At the r2SCAN+SOC level, Lu8C3N [R-3m] shows a density of electronic states g(E) within roughly 0.4 eV on either side of the Fermi level of 0.492 states/eV per atom. According to DFT (PBEsol), Sc3NiAu2 intermetallic [P-3m1] has a density of electronic states g(E) within roughly 0.4 eV on either side of the Fermi level of 0.782 states/eV per atom. According to DFT-LDA, Cu substituting for Ir (site 2 of 2) in VMoIr6 [P-6m2] (16.7% Cu) has a density of electronic states g(E) within roughly 0.4 eV on either side of the Fermi level of 0.718 states/eV per atom. According to hybrid DFT (HSE06), cobalt-site nickel in inverse Heusler CoFe2Si [F-43m] (1/8 substitution) (remark: doubtful: the cells may be in different spin or electronic states, so their differences needn't come from the stated change) has a density of electronic states g(E) within roughly 0.4 eV on either side of the Fermi level of 0.278 states/eV per atom, a spin polarization near the Fermi level of -11.41 % and a total magnetization of the cell of 50.48 μ_B. At the hybrid DFT (HSE06) level, Sr2MgRhO6 (strontium magnesium rhodium oxide) [I4/m] (remark: not the ground state) shows a density of electronic states g(E) within roughly 0.4 eV on either side of the Fermi level of 0.029 states/eV per atom, a spin polarization near the Fermi level of -99.20 % and a maximum spin magnetic moment on a single atom of 1.456 μ_B. According to DFT-LDA, tin-site indium (site 2 of 3) in CaPd6Sn6 intermetallic [C2/m] (1/12 substitution) has a density of electronic states g(E) within roughly 0.4 eV on either side of the Fermi level of 0.432 states/eV per atom. According to DFT (r2SCAN), P substituting for Cu (site 2 of 2) in Cu3AsSe4 [I-42m] (1 in 12) has a density of electronic states g(E) within roughly 0.4 eV on either side of the Fermi level of 0.386 states/eV per atom. At the r2SCAN+rVV10 level, a neutral Ti vacancy (site 1 of 2) in Ti4InGeC2 [P-6m2] (32-atom cell) (remark: doubtful: the average over energy may be far from the value at the Fermi level itself, and can even change the other way) shows a density of electronic states g(E) within roughly 0.4 eV on either side of the Fermi level of 0.389 states/eV per atom. According to optB88-vdW, TiPd12Sn3 intermetallic [P4/mmm] has a density of electronic states g(E) within roughly 0.4 eV on either side of the Fermi level of 0.327 states/eV per atom. At the DFT (r2SCAN) level, a neutral hydrogen interstitial in ZrV4Ru5 intermetallic [P4/mmm] (periodic cell with 40 atoms) shows a density of electronic states g(E) within roughly 0.4 eV on either side of the Fermi level of 1.016 states/eV per atom. According to rSCAN, neutral ruthenium on the nickel site (12-fold site) in SnAl3Ni4RuLa6 [P-6m2] (periodic cell with 30 atoms) (remark: doubtful: the average over energy may be far from the value at the Fermi level itself, and can even change the other way) has a density of electronic states g(E) within roughly 0.4 eV on either side of the Fermi level of 0.847 states/eV per atom. At the hybrid DFT (HSE06) level, a neutral vacant ruthenium site (site 7 of 7) in MoRu7Co2 intermetallic [Cm] (periodic cell with 30 atoms) shows a density of electronic states g(E) within roughly 0.4 eV on either side of the Fermi level of 0.761 states/eV per atom.